First-principles data

compound, symmetry, case, functional, remark, result
Pt2Cu2Mn, R-3m, on the lattice of Pt2Cu2Al, PET-OMat-S (machine-learned potential), -, "elastic constant C44 63.39 GPa; ν_VRH 0.309; longitudinal wave velocity of the polycrystalline aggregate 4.269 km s⁻¹; speed of sound (shear waves, polycrystal) 2.243 km s⁻¹; elastic-constant Debye temperature TD 309.4 K"
IrCuMo4WTa, "Pmm2, orthorhombic", -, r2SCAN meta-GGA, -, a 4.930 Å; cell parameter along the b axis 4.952 Å; c-axis length 5.026 Å; density 13.59 g/cc; mean nearest-neighbour (NN) spacing 2.541 Å; shortest Cu nearest-neighbour distance 2.758 Å
V3W2Al, P4/mmm, -, HISS+SOC, -, atomic volume 14.2 Å^3/atom
AlAg3S4, "Pc, monoclinic", -, DFT-LDA, doubtful: it includes the strain energy of another functional's geometry, ΔHf -0.36 eV atom⁻¹
BiZrSr2O6, "P21/c, monoclinic", -, r2SCAN meta-GGA, -, electronic density of states near the Fermi level (within about 0.4 eV) 0.205 states/eV per atom
RhCs3F6, "Fm-3m, cubic", -, DFT (PBEsol), -, ΔHf -2.33 eV atom⁻¹
Pb2IrLa, "Cmcm, orthorhombic", -, PET-OMat-S (machine-learned potential), -, softest optical mode frequency at q = 0 (negative if unstable) -46.65 cm^-1
CrNbB2, "Amm2, orthorhombic", -, r2SCAN meta-GGA, -, ΔHf -0.53 eV atom⁻¹
TaNa2CsSe4, "I-42m, tetragonal", -, r2SCAN meta-GGA, -, ΔHf -1.25 eV atom⁻¹
PtPd6Ge4, "P3m1, trigonal", -, PET-OMat-S (machine-learned potential), -, atomic volume 16.7 Å^3/atom
AlCo2Mn, "P42/mmc, tetragonal", -, PBEsol+DMFT, -, maximum long-time d-shell magnetic moment in the paramagnetic phase 3.297 μ_B; largest instantaneous d-shell magnetic moment 3.511 μ_B
Rh2Ga2Sn, P-3m1, -, HSE06 hybrid DFT, -, bulk modulus 150 GPa
Ni2Pd9Te, "P4/mmm, tetragonal", -, HSE06 hybrid DFT, -, calculated band gap Eg 0.00 eV
TaWGe2Si2, C2/m, at 2.5 GPa, r2SCAN meta-GGA, -, electronic density of states near the Fermi level (within about 0.2 eV) 0.217 states/eV per atom
InIr2Y, "P63/mmc, hexagonal", uniaxial [1-100] strain of +4.5%, DFT (PBEsol), "doubtful: the average over energy may be far from the value at the Fermi level itself, and can even change the other way", electronic density of states near the Fermi level (within about 0.2 eV) 1.106 states/eV per atom
Fe3Cu3Co2, "Pm, monoclinic", -, PET-OMat-S (machine-learned potential), without LO-TO splitting, highest optical phonon frequency at Γ 269 cm^-1